RuCp2 adsorbed on fluorinated monoclinic HfO2(-111), with 18.3 F per nm², molecular adsorbate, areal density 0.76 nm⁻² / r2SCAN+rVV10 (remark: the surface is metastable, as it has a lower form) / shortest nonbonded C···Hf distance between adsorbate C and surface Hf 3.66 Å